Simulation summary

V4NiPd (Cmmm), +3% biaxial strain in the (001) plane, other dimensions held by hybrid DFT (HSE06) => calculated band gap 0.00 eV
trigonal Hf2SnS4Se2 (P-3m1) by r²SCAN+D3(BJ) => E_f -1.39 eV per atom
LaLiSTe (R-3m), +0.75% biaxial strain in the (10-10) plane by SevenNet-0 (machine-learned potential) => elastic strain energy 0.561 meV atom⁻¹, mean biaxial stress (tension positive) 0.430 GPa
Ga4Ge4TeS3 (Pm) by r²SCAN+rVV10 => V/N 23.8 Å^3/atom
trigonal K2PdF6 (P-3m1) by DD-r²SCANH => calculated band gap 7.34 eV
cubic PtAg3 (Pm-3m), P = 4 GPa by DFT (LDA) (remark: doubtful) => average DOS within approximately ±0.2 eV of the Fermi level 0.305 states/eV per atom
orthorhombic C2N2 (Pbca), P = 3 GPa by HSE06+D3 => calculated minimum direct energy gap 5.599 eV
tetragonal Ta2Sn (I4/mmm) by DFT-PBEsol => lowest optical phonon frequency at Γ (imaginary shown as negative) 153.4 1/cm, phonon resistivity ρph perpendicular to c at T = 300 K 21.46 μΩ-cm, c-axis ρe-ph at 300 K 17.44 μΩ-cm, electron-phonon coupling constant λ 0.309, electron mean free path at 300 K 8.631 nm
monoclinic Fe4AlGaB4 (C2/m) by DFT (r2SCAN) => E_f -0.23 eV per atom
hexagonal YScNi4Ga2 (P-6m2) by AM05 => average DOS within approximately ±0.2 eV of the Fermi level 0.626 states/eV per atom
hexagonal AuRh3 (P-6m2), in the IrRh3 lattice by rSCAN => average DOS within approximately ±0.2 eV of the Fermi level 1.532 states/eV per atom, average Fermi velocity 3.146 10⁵ m/s
tetragonal Be2CuGaSe4 (I-42m) by DFT (LDA) => electron band mass 0.15 m_0
orthorhombic Zr2NiP (Amm2) by hybrid DFT (HSE06) (remark: without LO-TO splitting) => ω_max(Γ) 371 1/cm
tetragonal Zr4CN (I-4m2) by DFT-PBEsol => E_f -1.01 eV per atom
trigonal HfSnPtS6 (P3m1) by r²SCAN-L => directional harmonic mean hole mass ⟨1/mh*⟩⁻¹ 1.462 m_0
tetragonal Pt2AgAu5 (I4/mmm) by DFT (r2SCAN) => average DOS within approximately ±0.2 eV of the Fermi level 0.379 states/eV per atom
monoclinic Zr6Al2GaC3 (C2/m) by DFT (r2SCAN) => average bond length from Ga to its 12 closest atoms 3.165 Å, average bond length from Al to its 12 closest atoms 3.169 Å
trigonal RbGeSbBr6 (P312) by DFT-PBEsol => electron band mass 0.60 m_0
orthorhombic LaScSe2O2 (Aea2) by hybrid DFT (HSE06) => electron band mass 0.42 m_0
monoclinic TaPtSe3Te (Cm), (100)-plane biaxial strain: -3.6%, cell clamped out of plane by r²SCAN+D3(BJ) (remark: doubtful: the average over energy may be far from the value at the Fermi level itself, and can even change the other way) => average DOS within approximately ±0.2 eV of the Fermi level 0.532 states/eV per atom
NbIrAl2 (P4/mmm) by DFT (r2SCAN) => E_f -0.73 eV per atom
hexagonal NbRu3 (P6_3/mmc) by MS0 (remark: doubtful: it includes the strain energy of another functional's geometry) => E_f -0.14 eV per atom
wurtzite MgTe, P = 1 GPa by DFT (r2SCAN) => lowest optical phonon frequency at Γ (imaginary shown as negative) 39.68 1/cm, isotropic average of the lattice thermal conductivity tensor at 300 K 13.12 W/m·K, lattice contribution to the thermal conductivity normal to the c axis at 300 K 12.28 W/m·K, c-axis phonon thermal conductivity κph at T = 300 K 14.78 W/m·K, direction-averaged lattice contribution to the thermal conductivity at 300 K with every element isotopically pure 13.70 W/m·K
Pt2AuZn (Pmm2) by DFT (r2SCAN) => crystal density 17.56 g/cc, nearest-neighbor distance averaged over all atoms 2.721 Å, unit-cell parameter a 2.795 Å, cell parameter along the b axis 3.830 Å, c-axis length 5.765 Å, average distance from the Au site to its 12 nearest neighbors 2.820 Å